compound & theory & remark & ideal work of separation [J/m^2] \\
\hline
bilayer LuAgP2Se6 & r2SCAN+rVV10 & this method failed a lab check: work of separation & 0.255 \\